When HfTiIr2Co2Ga2 (space group P-4m2, #115) is calculated with HISS, the net moment is 0.25 μB/atom.
When WPt4Ag3 (space group I4/mmm, #139) is calculated with DFT-PBEsol, the density of states within about 0.2 eV of the Fermi level is 0.564 states/eV per atom, the shear modulus (Hill average) is 74.32 GPa, the Young's modulus (Hill average) is 198.9 GPa, the elastic constant C11 is 273.4 GPa, the elastic constant C12 is 170.8 GPa and the elastic constant C13 is 173.6 GPa.
When GaS2 (space group P-1, #2) is calculated with PET-OMat-S+D3(BJ) (machine-learned potential) (remark: doubtful: it relaxed to a cell whose proportions differ from the given one's by over 8%), the bulk modulus is 27 GPa.
We ran Stillinger-Weber (force field) on Zn3S2Se (space group P6_3mc, #186) (pressurized to 2 GPa) and found that its volume is 20.4 Å³/atom.
When Au5In (space group R32) is calculated with DFT-PBEsol, the energy of formation is -0.09 eV/atom.
When Ca2AgBiS4 (space group P2/m, #10) is calculated with sX-LDA, the theoretical smallest direct gap is 1.902 eV.
We ran DFT-PBEsol on LaNbVSi2C (space group P4/mmm, #123) and found that its volume is 16.2 Å³/atom.
We ran DFT-HSE06 on Co4Ga3Ge (space group R-3m, #166) (constrained to the Co4Ga3Sn lattice) and found that its density of states within about 0.2 eV of the Fermi level is 0.421 states/eV per atom, its spin polarisation near the Fermi level is -42.74 % and its largest spin moment on one atom is 1.363 μB.